Computed values

According to HSE06 on r2SCAN geometries, a Ga atom (bonded to 4 O; 2.27 Å from the defect) at interstitial H (charge -1; as a hydroxyl; nearest metals Ga at 2.3 Å, Ga at 2.4 Å, Ga at 2.7 Å, Zn at 2.7 Å and Zn at 2.7 Å) in amorphous InGaZnO4 (remark: such values missed their lab check; a learned potential made the glass; the structure isn't a minimum in HSE06; it may ionize in a larger cell; metals trap two of the electrons, and in HSE06 such forms are almost never as stable as charge +1; includes a lasting rearrangement of the glass) has a ⁷¹Ga quadrupole coupling constant (C_Q) of -11.1 MHz.